According to r2SCAN+D3(BJ), SbO2At (space group Cmcm, no. 63) has a volume per atom of 20 Å³ per atom. According to DFT-HSE06, Al4N3As (space group Pmm2, no. 25) (constrained to the Ga4N3As lattice) has an electronic DOS in a window of about ±0.2 eV centered on the Fermi energy of 0.075 states/eV per atom. According to DFT-HSE06, Hf2SnPbO8 (space group C2, no. 5) (remark: doubtful: it includes the strain energy of another functional's geometry) has an energy relative to the composition-weighted average of HfSnO4 and HfPbO4 in their C2/c forms of 7.350 meV atom⁻¹. At the WC level, Ga3Sb2 (space group P-3m1, no. 164) (remark: doubtful: it includes the strain energy of another functional's geometry) shows an enthalpy of formation of 0.0 eV atom⁻¹. According to DFT-HSE06, Ga2Al2NP3 (space group C2, no. 5) has an average electron effective mass of 0.24 mₑ. According to LAK, Ni2AuCu (space group Cmmm, no. 65) (remark: doubtful: it includes the strain energy of another functional's geometry) has an enthalpy of formation of 0.2 eV atom⁻¹. According to DFT-r2SCAN, ordered LiSr0.5Ca0.5Sb (space group P-3m1, no. 164) has a volume per atom of 26 Å³ per atom. According to DFT-PBEsol, Na2CuAs (space group Cmcm, no. 63) (uniaxial [001] strain of +2%) has a min. optical phonon freq. at Γ (imag. as negative) of 88.18 cm^-1. At the PBE0 level, Ba2CdTe2F2 (space group P-4m2, no. 115) (constrained to the Ba2ZnTe2F2 lattice) shows a theoretical lowest direct bandgap of 3.398 eV. According to CAM-B3LYP, ordered Mg0.25Cd0.75Te (space group Pmm2, no. 25) has a theoretical lowest direct bandgap of 4.338 eV. According to r2SCAN+D3(BJ)-ATM, Rb2SeCl4IBr (space group I4mm, no. 107) (applied [100]–[001] shear of +1.5%) has an average electronic part of the relative permittivity of 3.832 and a zero-frequency electronic refractive index (directional average) of 1.958. According to vdW-DF3-opt1, CdZn3Te2Se2 (space group Amm2) has a volume per atom of 27 Å³ per atom.